Task: estimate the r2SCAN result for Co2Ni2BeB4 [Immm, No. 71].
Answer: formation energy per atom -0.23 eV per atom

Q: What does HSE06 give for GaGe2Te [P-3m1]?
A: The computed lowest direct bandgap is 0.91 eV.